{"formula": "zinc-blende MgSe", "sg": "F-43m", "case": "Mg vacancy", "xc": "the study of a defect (r2SCAN+rVV10, against HSE06's band edges, with one trapped carrier's self-interaction removed)", "defect's formation energy in mid-gap, under the growth that favours it [eV]": 1.91}
{"formula": "Ta7Mo5", "sg": "Cmmm, #65", "xc": "r2SCAN meta-GGA", "volume [Å³/atom]": 17}